{"formula": "CdBe3SeTe3", "sg": "R3m", "case": "at 2 GPa", "xc": "DFT (r2SCAN)", "frequency of the lowest Γ-point optical mode (negative values denote imaginary frequencies) [cm^-1]": 37.10, "average ε_∞": 6.812, "static refractive index n(0) averaged over directions": 2.610, "birefringence Δn (n_e − n_o)": 0.062}